{"compound": "MgV2O5", "space_group": "Cmcm", "method": "r²SCAN+U", "mass-specific isochoric heat capacity at 298 K [J/g·K]": 0.697}
{"compound": "SnGe3S4", "space_group": "Pm, no. 6", "method": "r²SCAN+rVV10", "mass-specific isochoric heat capacity at 298 K [J/g·K]": 0.400}
{"compound": "Mg2In2Se4S", "space_group": "P-3m1, no. 164", "method": "r²SCAN+rVV10", "mass-specific isochoric heat capacity at 298 K [J/g·K]": 0.338}
{"compound": "wurtzite aluminium antimonide", "method": "r²SCAN+rVV10", "mass-specific isochoric heat capacity at 298 K [J/g·K]": 0.305}
{"compound": "cotunnite-type manganous fluoride", "space_group": "Pnma, no. 62", "method": "r²SCAN+U", "mass-specific isochoric heat capacity at 298 K [J/g·K]": 0.706}
{"compound": "K2Sc2NpS6", "space_group": "C2/m, no. 12", "method": "r²SCAN+rVV10", "mass-specific isochoric heat capacity at 298 K [J/g·K]": 0.423}
{"compound": "Na2MoO2F4", "space_group": "P21/c, no. 14", "method": "r²SCAN", "mass-specific isochoric heat capacity at 298 K [J/g·K]": 0.736}
{"compound": "fairfieldite (Ca2Mn(PO4)2·2H2O)", "method": "r²SCAN+U", "mass-specific isochoric heat capacity at 298 K [J/g·K]": 0.777}
{"compound": "Ca5SnTe6", "space_group": "C2/m, no. 12", "method": "r²SCAN+rVV10", "mass-specific isochoric heat capacity at 298 K [J/g·K]": 0.268}
{"compound": "perovskite YRuO3", "method": "r²SCAN", "mass-specific isochoric heat capacity at 298 K [J/g·K]": 0.406}
{"compound": "CsBa2SnS4Cl", "space_group": "I4/mcm, no. 140", "method": "r²SCAN+rVV10", "mass-specific isochoric heat capacity at 298 K [J/g·K]": 0.307}
{"compound": "magnesium iodate", "space_group": "P21, no. 4", "method": "r²SCAN", "mass-specific isochoric heat capacity at 298 K [J/g·K]": 0.456}
{"compound": "LiCuF4", "space_group": "P21/c, no. 14", "method": "r²SCAN", "mass-specific isochoric heat capacity at 298 K [J/g·K]": 0.833}
{"compound": "Ba2TiOF6", "space_group": "Cc, no. 9", "method": "r²SCAN", "mass-specific isochoric heat capacity at 298 K [J/g·K]": 0.475}
{"compound": "La2OTe2", "space_group": "Ibam, no. 72", "method": "r²SCAN+rVV10", "mass-specific isochoric heat capacity at 298 K [J/g·K]": 0.215}
{"compound": "MgP2", "space_group": "P43212, no. 96", "method": "r²SCAN", "mass-specific isochoric heat capacity at 298 K [J/g·K]": 0.737}
{"compound": "ZnCoCr4O8", "space_group": "F-43m, no. 216", "method": "r²SCAN+U", "mass-specific isochoric heat capacity at 298 K [J/g·K]": 0.548}
{"compound": "hafnium oxysulfide", "space_group": "P213, no. 198", "method": "r²SCAN", "mass-specific isochoric heat capacity at 298 K [J/g·K]": 0.273}
{"compound": "Mg2Sc3CrS8", "space_group": "R-3m", "method": "r²SCAN", "mass-specific isochoric heat capacity at 298 K [J/g·K]": 0.630}
{"compound": "AlTiO3", "space_group": "P1, no. 1", "method": "r²SCAN+U", "mass-specific isochoric heat capacity at 298 K [J/g·K]": 0.709}
{"compound": "strontium selenate", "space_group": "Cmcm, no. 63", "method": "r²SCAN", "mass-specific isochoric heat capacity at 298 K [J/g·K]": 0.486}
{"compound": "AlGeO3", "space_group": "P-31m, no. 162", "method": "r²SCAN", "mass-specific isochoric heat capacity at 298 K [J/g·K]": 0.567}
{"compound": "Rb3Sn2(SO4)2Cl3", "space_group": "C2/m, no. 12", "method": "r²SCAN", "mass-specific isochoric heat capacity at 298 K [J/g·K]": 0.440}
{"compound": "AgAl5S8", "space_group": "F-43m, no. 216", "method": "r²SCAN", "mass-specific isochoric heat capacity at 298 K [J/g·K]": 0.603}